Formula, Space group, Case, Theory, Electronic density of states near the Fermi level (within about 0.4 eV) [states/eV per atom]
BaCdSnH2, P3m1, "neutral Sn-on-Cd antisite, 40-atom cell", r2SCAN, 0.127
hcp Li, -, -, TPSS, 0.464